Computed values

[ωB97M-V//ωB97X-D3(BJ)] gaseous BCl2(hfac), name: dichloro(hexafluoroacetylacetonato)borane: Cl 3p character of the vertically ionized orbital = 82 %, O 2p character of the vertically ionized orbital = 10 %, C 2p character of the vertically ionized orbital = 8 %, rms radius of the hole orbital for vertical ionization = 2.1 angstrom